{"compound": "Ti4SnB4S", "space_group": "R3m, rhombohedral", "method": "r²SCAN", "energy of formation [eV/atom]": -1.01}
{"compound": "K2Cu2Te5", "space_group": "Cmcm", "method": "r2SCAN+rVV10", "energy of formation [eV/atom]": -0.51}
{"compound": "BaNiO2", "space_group": "Ima2", "method": "r2SCAN+U", "energy of formation [eV/atom]": -1.85}
{"compound": "MgNi3B2", "space_group": "P6222, hexagonal", "method": "GGA-PBEsol", "energy of formation [eV/atom]": -0.43}
{"compound": "K3NiO2", "space_group": "P4/mmm, tetragonal", "method": "r²SCAN", "energy of formation [eV/atom]": -1.06}
{"compound": "RbLaOsO4", "space_group": "P4/nmm, tetragonal", "method": "r²SCAN", "energy of formation [eV/atom]": -2.10}
{"compound": "LaAuS2", "space_group": "P21/c, monoclinic", "method": "r²SCAN", "energy of formation [eV/atom]": -1.61}
{"compound": "Mg4P2Po", "space_group": "Fd-3m, cubic", "method": "r2SCANh", "energy of formation [eV/atom]": -0.83}
{"compound": "NaAs2O3Cl", "space_group": "P6mm, hexagonal", "method": "r2SCAN+rVV10", "energy of formation [eV/atom]": -1.52}
{"compound": "Ta10W6PdSe2", "space_group": "I4/mmm", "method": "r²SCAN", "energy of formation [eV/atom]": -0.23}
{"compound": "thallium hexafluorosilicate", "space_group": "Fm-3m, cubic", "method": "r2SCAN+rVV10", "energy of formation [eV/atom]": -2.89}
{"compound": "YFeN2", "space_group": "Pnma, orthorhombic", "method": "r²SCAN", "energy of formation [eV/atom]": -1.05}
{"compound": "TiTc2Al", "space_group": "Fm-3m, cubic", "method": "r²SCAN", "energy of formation [eV/atom]": -0.41}
{"compound": "LiAl2B6", "space_group": "P6/mmm, hexagonal", "method": "GGA-PBE", "energy of formation [eV/atom]": -0.14}
{"compound": "TiVO4", "space_group": "Cm", "method": "r2SCAN+rVV10", "energy of formation [eV/atom]": -2.99}
{"compound": "double perovskite Ca2MnWO6", "method": "r2SCAN+rVV10", "energy of formation [eV/atom]": -2.84}
{"compound": "Na5HoTe4", "space_group": "Pmmn, orthorhombic", "method": "GGA-PBE", "energy of formation [eV/atom]": -1.02}
{"compound": "scandium oxyiodide", "space_group": "Pmmn, orthorhombic", "method": "HSE06+D3", "energy of formation [eV/atom]": -2.75}
{"compound": "Ba2FeF6", "space_group": "I4/mmm, tetragonal", "method": "r2SCAN+U", "energy of formation [eV/atom]": -3.64}
{"compound": "BiRuI", "space_group": "P21/m, monoclinic", "method": "r²SCAN", "energy of formation [eV/atom]": 0.10}
{"compound": "ScNbO", "space_group": "P4/nmm", "method": "r²SCAN", "energy of formation [eV/atom]": -2.02}
{"compound": "Na4SnO3", "space_group": "Cc, monoclinic", "method": "r²SCAN", "energy of formation [eV/atom]": -1.55}
{"compound": "NaAgBr3", "space_group": "P21/c", "method": "r²SCAN", "energy of formation [eV/atom]": -0.90}
{"compound": "KLaRu2O6", "space_group": "R32, rhombohedral", "method": "r²SCAN", "energy of formation [eV/atom]": -1.92}